When an O atom (bonded to 3 In and 1 Zn; 3.40 Å from the defect) at interstitial H (charge -1; as a hydroxyl; nearest metals Zn at 2.3 Å, In at 2.5 Å, In at 2.6 Å, In at 3.0 Å and Ga at 3.5 Å) in low-density amorphous structure of InGaZnO4 at 5.53 grams per cubic centimetre is calculated with r²SCAN (remark: not checked against measurements; a learned potential made the glass; metals trap two of the electrons, and in HSE06 such forms are almost never as stable as charge +1; includes a lasting rearrangement of the glass; without the cell's charged background, about 0.2 eV higher per unit of positive charge; with the core hole its sign may differ), the initial-state O 1s core-level binding energy shift relative to the O average in the defect-free film is -0.49 eV and the O 1s binding energy shift without final-state effects, relative to the same atom in the absence of the defect is -0.13 eV.